First-principles data

With PBEsol, we obtain for ordered SrAl1.5Ga0.5Se4 (Pm, #6) (on the lattice of Ba2Al3GaSe8) a direction-averaged hole mass mh (harmonic mean) of 0.700 mₑ.
Calculations on C6 Cl2 N2 S4 (P2_1/c, #14) (+1.2% biaxial strain in the (001) plane) with rVV10 yield a calculated band gap of 0.77 eV.
With vdW-DF-cx, we obtain for Ag8 Zr1 (I4/mmm, #139) a N(E) within ~0.2 eV of EF of 0.651 states/eV per atom.
With PBEsol, we obtain for C8 Si4 Ta1 Ti1 W2 (Cm, #8) a volume of 11.6 Å³/atom.